First-principles data

tetragonal MgPtIn$_4$ (space group #140), aluminum-for-platinum substitution (AlPt), 1 of 4 replaced
functional: GGA-PBEsol
average DOS within approximately ±0.4 eV of the Fermi level: 0.306 states/eV per atom